Calculated properties

[r²SCAN+rVV10] CoPSe in Pbca: heat of formation = -0.52 eV per atom
[r²SCAN] intermetallic TiPd4Al3 in No. 166: heat of formation = -0.82 eV per atom
[mBEEF] rubidium chromium selenide RbCrSe2 in No. 166 (remark: doubtful: it includes the strain energy of another functional's geometry): heat of formation = -1.00 eV per atom
[LDA] magnesium zinc selenide MgZnSe2 in No. 31 (remark: doubtful: it includes the strain energy of another functional's geometry): heat of formation = -0.93 eV per atom
[HSE] Hf3Nb3CoSb2 in P-62m: heat of formation = -0.33 eV per atom
[HSE] AlZn2NO2 in No. 36: heat of formation = -1.58 eV per atom
[PET-MAD-S 1.6 (machine-learned potential)] SiSn in I213: heat of formation = 0.38 eV per atom
[r²SCAN] intermetallic WCo2Ni in No. 139: heat of formation = 0.10 eV per atom